Computed values

With LDA, we obtain for ZrO₂ (Pca2₁) doped with Sn at 6.25% of the cation sublattice (σ = 0, single SQS configuration, Zr₃₀Sn₂O₆₄) (remark: not checked against measurements) an a of 5.217 Å, a cell length b of 5.014 Å and a c of 5.033 Å.

Calculations on the elementary step AlBr₂I* + * → AlBrI* + Br* on Al₃Ta(110) with Al termination with rev-vdW-DF2 (remark: this method missed its lab check) yield an activation energy (Ea) relative to the adsorbed reactant state of 0.40 eV and an ETS relative to the gas-phase reactant of -2.13 eV.

With harmonic transition-state theory on r2SCAN+rVV10//rev-vdW-DF2, we obtain for the reaction cyclo[CH(SiH2)CHCHCHCH]* → (Cp)* + SiH2* on Ni/Si-terminated NiSi(010) (axes b < a < c) (remark: the same calculation in rev-vdW-DF2 missed its lab check on barriers) a log10 of the forward rate constant in s⁻¹ at 200 °C of 5.9, a log10 of the forward rate constant in s⁻¹ at 300 °C of 7.2, a log10 of the forward rate constant in s⁻¹ at 400 °C of 8.1 and a log10 of the reverse rate constant in s⁻¹ at 300 °C, per site at unit coverages of 2.7.

With HSE, we obtain for a pair made of substitutional C and substitutional Au in c-silicon (charge -1, spin 1, about C3v symmetry, nucleus: Si with 4 Si at 2.36 Å, 6.22 Å from the atom with the most spin, mean of 3 alike) (remark: the isotropic part lacks core polarization) a smallest-magnitude principal value of the ²⁹Si hyperfine tensor of -5.59 MHz, an intermediate-magnitude principal value of the ²⁹Si hyperfine tensor of -5.73 MHz and a largest-magnitude principal value of the ²⁹Si hyperfine tensor of -9.32 MHz.

With PBE0-D3(BJ), we obtain for the gas-phase reaction AuI → Au + I (remark: not checked against measurements) a bond-breaking enthalpy at 298 K of 225.6 kJ/mol and a ΔS of reaction at T = 298 K and p = 1 bar of 91 J/(mol K).

Calculations on the reaction Mo((CH3)3CN)2Cl2(g) + 5 HCOOH(g) → Mo(s) + 2 CH3CN(g) + 9 HCHO(g) + 2 HCl(g) + H2O(g) with rev-vdW-DF2 (remark: this method missed its lab check, putting depositions too far uphill) yield a ΔE_elec of reaction of 12.67 eV, a reaction free energy at 200 °C with each gas at 1 bar of 5.59 eV, a reaction free energy at 300 °C with each gas at 1 bar of 4.34 eV and a reaction free energy at 400 °C with each gas at 1 bar of 3.11 eV.

Calculations on a surface Ir atom (bonded to 9 Ir, and to Ge of the adsorbate; 0.1 Å above the adsorbate-free surface's top heavy atom) beside the adsorbed product of the step GeH4 → GeH3* + H* on pristine iridium (111) substrate (at a coverage of 0.98/nm²) with r2SCAN+rVV10 (remark: the product may have lower forms) yield a length of the shortest iridium–iridium bond of 2.71 Å, a largest bond length d(Ir–Ir) of 2.74 Å and a d(Ir–Ge_ads) of 2.47 Å.

With transition-state theory on optB88-vdW//r2SCAN+rVV10, we obtain for the reaction HfCl4 → HfCl3* + Cl* at a full inhibitor layer of trichloro(propyl)silane (bound by Si(nPr)Cl3 → SiC3H7Cl2* + Cl*; 2.0 per nm²), less one molecule per cell, on clean (111) surface of copper (1.48 nm² supercell, gas pressure 10 Pa) (remark: not checked against measurements; the product can fall back, so it assumes a further step that takes 1 s; with estimated vibrations) a base-10 logarithm of the per-site net rate in s⁻¹ at 150 °C, assuming no competing reactions of -2.7, a base-10 logarithm of the per-site net rate in s⁻¹ at 250 °C, assuming no competing reactions of -3.3 and a base-10 logarithm of the per-site net rate in s⁻¹ at 350 °C, assuming no competing reactions of -4.7.

Calculations on a two-atom system of uncharged I and Ba in free space (lowest-lying state found, central collision (b = 0), energy in the centre-of-mass frame) with scalar-relativistic r2SCAN (remark: not checked against measurements) yield an internuclear separation at closest approach for E = 1000 eV of 0.752 Å and an internuclear separation at closest approach for E = 3000 eV of 0.538 Å.

Calculations on a surface Ru atom (bonded to 9 Ru, and to 2 C and Ru of the adsorbate; 0.2 Å above the adsorbate-free surface's top heavy atom; one of 2 alike) beside intact adsorbed tricarbonyl(1,3-cyclohexadiene)ruthenium on bare Ru(0001) (coverage 0.99 per nm²) with RPBE ΔSCF on r2SCAN+rVV10 geometries (remark: its lab check passed, but had no case like this; at best metastable, as a reacted form is lower) yield a Ru 3d5/2 BE (vs. EF, one-point calibration to experiment) of 279.71 eV and a Ru 3d5/2 core-level shift with respect to the substrate line of -0.29 eV.

Calculations on the etch step *Ga + *OH + HCl(g) + H2O(g) → *Ga-Cl + H2O(g) + H2O(g) (HCl turning OH into H2O, with H2O as the proton's relay) on (10-10) surface of GaN with one OH bonded to each outermost gallium atom and one H to each outermost nitrogen atom (simulation cell of 0.99 nm²) with transition-state theory on rev-vdW-DF2//r2SCAN+rVV10 (remark: not checked against measurements; the products lie above the transition state) yield a log10 of the rate constant of crossing the barrier in s⁻¹ (from an intermediate, 25 °C) of 7.5, a log10 of the rate constant of crossing the barrier in s⁻¹ (from an intermediate, 250 °C) of 10.0 and a log10 of the rate constant of crossing the barrier in s⁻¹ (from an intermediate, 600 °C) of 11.4.

Calculations on the gas-phase dissociative ionization e⁻ + Si(vinyl)2 → Si(vinyl) + C2H3⁺ + 2 e⁻ with B2GP-PLYP-D3(BJ)//ωB97X-D3(BJ) (remark: not checked against measurements) yield a thermodynamic threshold energy at 0 K of 12.24 eV.